r²SCAN+rVV10 predicts that a C atom (bonded to O and Cr; one of 5 alike) of intact adsorbed Cr(CO)6 on bare NiSi(010), in the setting Pnma, whose b is the shortest axis (coverage 0.89 per nm²) (remark: the thin slab distorts; the surface is metastable, as it has a lower form; at best metastable, as a reacted form is lower) has a bond length C-O of 1.14 Å, a bond length C-Cr of 1.87 Å and a height above the adsorbate-free surface's top heavy atom of 4.8 Å. RPBE at r²SCAN's lattice gives a Mg–C defect pair (Mg_Hf–C_O) in HfZrO4 (Pc, no. 7) (C1-symmetry defect of charge -2 at a 3-fold coordinated oxygen site, polar orthorhombic structure with alternating (001) layers of hafnium and zirconium) a bond length C-O (at the defect) of 1.522 Å.